crystal  space group  case  method  remark  substitution energy [eV]
ZnMg2O3  P2/m  Li-for-Zn substitution (LiZn), 1 in 8  r2SCAN  -  0.33
AlIn3PAs3  P3m1  Sn-for-In substitution (SnIn) (site 3 of 3), 1 in 12  WC  doubtful: it includes the strain energy of another functional's geometry  0.91
Ni2Co2Zr3Si5  Pmm2  Ru-for-Co substitution (RuCo) (next to 6 Si and 2 Zr), 1 in 4  r2SCAN  -  -0.41
C15 V2Ta  Fd-3m  Mo-for-Ta substitution (Mo(Ta)), 1 in 8  r2SCAN  -  0.04
C3Si  P3m1  As substituting for Si, 1 in 9  vdW-DF2  doubtful: it includes the strain energy of another functional's geometry  4.98
SnSSe  Cm  Sb-for-Se substitution (SbSe) (site 4 of 4), 1 in 8  r²SCAN+D3(BJ)  doubtful: it includes the strain energy of another functional's geometry  2.16
CdNa2SiO4  C222_1  Ga-for-Si substitution (GaSi), 1 in 4  r2SCAN  -  6.19
BP  Imm2  Sn-for-P substitution (SnP), under -1.2% of biaxial strain in the (110) plane, 1 in 16  PBE  doubtful  3.81
GeCu2O4  Fddd  Sb-for-Ge substitution (SbGe), 1 in 4  PET-OMat-S (machine-learned potential)  -  1.18
zinc blende ZnSe  -  Al-for-Zn substitution (AlZn), 1 in 16  LDA  doubtful: it includes the strain energy of another functional's geometry  0.99
SnHgPt  F-43m  Zn-for-Pt substitution (ZnPt), 1 in 8  PBEsol  -  0.59
hexagonal Na3Sb  -  Ca-for-Na substitution (CaNa) (11-fold site), 1 in 18  PBE+D3  doubtful: it includes the strain energy of another functional's geometry  -0.17
NiSi3P4  Fmm2  Ga-for-Si substitution (GaSi) (site 2 of 2), under +0.75% of biaxial strain in the (110) plane, 1 in 12  MACE-MPA-0 (machine-learned potential)  -  -0.56
Zr3CN2  I4/mmm  Cl substituting for N, 1 in 10  WC  doubtful: it includes the strain energy of another functional's geometry  3.59
GeSi7  R3m  Sb substituting for Ge, 1 in 4  LDA  -  0.95
Zn3BeS4  P3m1  Cl-for-S substitution (ClS) (site 2 of 4), 1 in 16  PET-MAD-S 1.6 (machine-learned potential)  doubtful: the cell, or its vacuum, may be too small for this result  0.75